DFT results

At the HSEsol level, Sr7Sc16TeSe32 (space group #2) shows a formation energy of -1.96 eV/atom. According to r2SCAN, Co28Ni (space group #217) has a volume of 10.9 Å³/atom. According to HSE06, HgMoTe2 (space group P63/mmc) has a calculated band gap of 1.45 eV. According to r2SCAN+rVV10, CsScS2 (space group #166) has a density of 3.94 g/cm³ and a cohesive energy of 4.80 eV/atom. At the HSE06 level, Mg16Co3O19 (space group R-3) shows a calculated least direct gap of 4.45 eV, a density of 4.07 g/cm³ and an energy above competing phases of 5 meV/atom. At the HSE06 level, Zn3SeS2 (space group Imm2) shows a calculated least direct gap of 2.92 eV and a calculated band gap with spin-orbit coupling of 2.87 eV. When NaPO3 (phase not stated) is measured, the formation enthalpy is -288.6 kcal/mol (298 K). According to r2SCAN, Maddrell's salt (sodium metaphosphate) has a formation energy of -2.41 eV/atom. At the r2SCAN level, the (2-1-16) face of Mg2ScSbO6 (space group #148) shows an ionization energy of 5.84 eV.